Q: What does DFT-LDA give for SrCdF4 in P4/mmm (remark: doubtful)?
A: The hole effective mass (harmonic mean over directions) is 1.894 m0.

Q: What does GGA-PBEsol give for Mg2Sn3O5 in Imm2?
A: The hole effective mass (harmonic mean over directions) is 0.697 m0.

Task: estimate the GGA-PBEsol result for GaAl3O6 in R3 (+1.5% biaxial strain parallel to (11-20), zero out-of-plane strain) (remark: doubtful).
Answer: hole effective mass (harmonic mean over directions) 1.686 m0

Q: What does GGA-PBE give for PbSc2B2O7 in R32 (remark: doubtful)?
A: The hole effective mass (harmonic mean over directions) is 7.551 m0.

Task: estimate the r2SCAN meta-GGA result for Rb2FBr in P4/mbm (+1% [100] uniaxial strain, lateral dimensions fixed) (remark: doubtful).
Answer: hole effective mass (harmonic mean over directions) 1.095 m0

Task: estimate the GGA-PBEsol result for a 2D sheet of ZrMo2O8 (uniaxial strain of +3.2% in the sheet plane, transverse to the shortest primitive vector) (remark: doubtful).
Answer: hole effective mass (harmonic mean over directions) 6.189 m0

Task: estimate the GGA-PBEsol result for Sc3In2N5 in R-3m (+1.2% equibiaxial strain in (0001)).
Answer: hole effective mass (harmonic mean over directions) 0.566 m0, strain energy 4.425 meV per atom and ⟨σ∥⟩ (tension positive) 5.167 GPa

Q: What does AM05 give for Al3As2Sb in I-4m2 (+1.5% axial strain in the [001] direction)?
A: The hole effective mass (harmonic mean over directions) is 0.203 m0, the strain energy is 1.119 meV per atom and the applied uniaxial stress (σ > 0 for tension) is 0.987 GPa.

Task: estimate the GGA-PBE result for Ba2OSe in P3m1 (using the Ba2OTe cell parameters) (remark: doubtful).
Answer: hole effective mass (harmonic mean over directions) 3.032 m0

Task: estimate the GGA-PBE result for YInN2 in P3m1 (remark: doubtful).
Answer: hole effective mass (harmonic mean over directions) 2.442 m0

Q: What does GGA-PBEsol give for MnZnO3 in R32 (remark: doubtful)?
A: The hole effective mass (harmonic mean over directions) is 3.852 m0.

Task: estimate the rSCAN result for Pb2ZrHfO6 in Pmm2 (-2% equibiaxial strain in (001)) (remark: doubtful).
Answer: hole effective mass (harmonic mean over directions) 0.558 m0

Q: What does SCAN give for KYHf2O6 in Amm2?
A: The hole effective mass (harmonic mean over directions) is 1.577 m0.

Task: estimate the DFT-LDA result for SiC in P63/mmc (on the lattice of GeC) (remark: doubtful).
Answer: hole effective mass (harmonic mean over directions) 0.606 m0
As measured, unstrained SiC (4H, P63mc) has a hole mass of 1 m_e (300 K).

Task: estimate the AM05 result for HfGeSi2O8 in Imm2 (+1% biaxial strain in the (001) plane).
Answer: hole effective mass (harmonic mean over directions) 1.620 m0

Q: What does GGA-PBE give for Ga3Al3NAs5 in Pmm2?
A: The hole effective mass (harmonic mean over directions) is 0.142 m0.

Task: estimate the r2SCAN meta-GGA result for Pb3AsPO8 in R3m (at 2 GPa) (remark: doubtful).
Answer: hole effective mass (harmonic mean over directions) 1.546 m0

Q: What does r²SCAN+D3(BJ) give for HgZn3S2Se2 in Pmm2?
A: The hole effective mass (harmonic mean over directions) is 0.294 m0.

Q: What does BLYP give for γ-Si3N4 (-0.8% equibiaxial strain in (110)) (remark: doubtful)?
A: The hole effective mass (harmonic mean over directions) is 0.690 m0.

Task: estimate the GGA-PBEsol result for TaNb2AsO10 in Pm (at 16 GPa).
Answer: hole effective mass (harmonic mean over directions) 1.608 m0

Task: estimate the DFT-LDA result for SnGeSi4 in C222.
Answer: hole effective mass (harmonic mean over directions) 0.159 m0

Q: What does GGA-PBE give for Ga3AlP2Sb2 in Fmm2 (remark: doubtful: the gap is so narrow that the bands may be inverted)?
A: The hole effective mass (harmonic mean over directions) is 0.078 m0.

Task: estimate the MS2 result for LiCuIn2Se4 in I-4.
Answer: hole effective mass (harmonic mean over directions) 0.329 m0

Task: estimate the GGA-PBEsol result for LiAgTa2O6 in R3 (remark: doubtful).
Answer: hole effective mass (harmonic mean over directions) 1.857 m0